With MS2, we obtain for a substitutional sodium impurity at the hafnium site in Zr₂HfN₃ (P3̄m1) (25% Na) a DOS within ~0.4 eV of E_F of 0.285 states/eV per atom.